Simulation summary

When a single Mg adatom at an A step (with a square microfacet) of Co(0001) is calculated with RPBE (remark: the program warned about an electronic state), the first-neighbour Co distance at the step foot is 2.60 Å, the net Bader charge at the bottom of the step is 1.24 e and the unsigned Hirshfeld atomic spin moment at the foot of the step is 0.11 μ_B.